First-principles data

| formula | case | functional | remark | result |
|---|---|---|---|---|
| amorphous InGaZnO4 cooled from the melt at 3 K/ps | O atom (bonded to 2 Ga and 1 Zn; 3.72 Å from the defect) at an O vacancy holding two H (charge +2; as one H on metal and a hydroxyl; the missing O was bonded to 2 In, 1 Ga and 1 Zn; nearest metals Ga at 1.9 Å, Zn at 2.1 Å, In at 2.3 Å, In at 2.5 Å and Zn at 3.3 Å) | DFT-r2SCAN | not checked against measurements; a learned potential made the glass; without the cell's charged background, about 0.2 eV higher per unit of positive charge; with the core hole its sign may differ | initial-state O 1s binding-energy shift (relative to its element's mean in the defect-free film) 0.11 eV; initial-state O 1s binding-energy shift (relative to the same atom without the defect) 0.08 eV |
| SiOCH model surface of methylated a-SiO2 (2.8 Si-CH3/nm², 1.4 OH/nm²) | reaction [CHO2]* + Ru(tmm)(CO)3 → [CHO2]Ru(tmm)(CO)2* + CO (Ru(tmm)(CO)3 = tricarbonyl(trimethylenemethane)ruthenium) at a full inhibitor layer of HCOOH (bound by HCOOH + OH* → CHO2* + H2O; 1.4 per nm²), 1.45 nm² cell, gas at 10 Pa | transition-state theory on optB88-vdW//r2SCAN+rVV10 | not checked against measurements; an unconfirmed saddle; one patch of a glass that a learned potential made; the slab may have a lower form; with estimated vibrations | log10 of the rate constant of the reaction from the adsorbed state in s⁻¹ (250 °C) -4.4 |